{"compound": "ScGaN2", "space_group": "P4/mmm, No. 123", "method": "SevenNet-l3i5 (machine-learned potential)", "energy of mixing from ScN and GaN in the Fm-3m structure [meV/atom]": 15.21}